Simulation summary

1. PtNi<sub>3</sub>Se<sub>6</sub> (No. 146): r2SCAN+rVV10 average DOS within approximately ±0.2 eV of the Fermi level 0.528 states/eV per atom
2. Sr<sub>2</sub>CuPd<sub>3</sub>P<sub>4</sub> (No. 115), under biaxial strain of +1.5% in the (001) plane: DFT (PBEsol) (remark: doubtful) average DOS within approximately ±0.2 eV of the Fermi level 0.375 states/eV per atom, strain energy 3.661 meV per atom